Computed values

Crystal  Space group  System  Functional  Result
monoclinic BiSe3Sn  P21/m, monoclinic  (0 1 0) face, t_film = 8.1 Å  r2SCAN+D3(BJ)+SOC  calculated band gap 1.03 eV
U2Fe2Sn  P4/mbm  -  PBEsol  energy of formation -0.15 eV per atom